Calculated properties

At the DFT (LDA) level, tetragonal Al₂InPAs₂ (I4̄m2) shows a lowest zone-centre optic mode frequency (negative when imaginary) of 64.20 cm^-1. At the DFT-PBEsol level, tetragonal Cd₄SSe₂Te (I4̄2m) shows an average electron effective mass of 0.06 m0. According to mTASK, monoclinic Cd₃PBrI₂ (Pm) (uniaxial [010] strain of -0.75%) has a calculated band gap Eg of 2.84 eV. According to DFT (LDA), triclinic NbS₂F₂ (P1̄) (remark: doubtful) has a hole effective mass (harmonic mean over directions) of 3.515 m0. According to DFT (LDA), rhombohedral Sn₂Pb₃Se₄Te (R3m) (remark: doubtful: it includes the strain energy of another functional's geometry) has a formation energy of -0.43 eV/atom. At the DFT-HSE06 level, NbIn2 (P4/mmm) shows a lowest zone-centre optic mode frequency (negative when imaginary) of 65.23 cm^-1. According to r²SCAN+D3(BJ), monoclinic Sn₂ZrS₄Se₂ (Cm) has a lowest zone-centre optic mode frequency (negative when imaginary) of 41.00 cm^-1. According to DFT-HSE06, tetragonal In₂Au₂Lu (I4/mmm) (remark: doubtful) has a DOS within ~0.2 eV of EF of 0.354 states/eV per atom.